Simulation summary

r2SCAN run on Nb4Al2CN [P-3m1], Ti substituting for Nb (next to 3 C), 1 in 16 finished: substitution energy = -0.62 eV
PBEsol run on gallium fluoride (GaF3), film with its surfaces parallel to the (10-10) planes, thickness ≈ 7 Å, Br substituted for the outermost F finished: mean distance to the nearest neighbour = 1.870 Å, height between the outermost atoms = 9.330 Å, distance from a replaced site to the nearest atom of the rest of the film = 2.214 Å